First-principles data

Task: estimate the r²SCAN result for Ti₁₃Sn₈N₇ in R-3m (anion: N).
Answer: hydrolysis reaction energy ΔE for NH₃ generation -1.79 eV per H₂O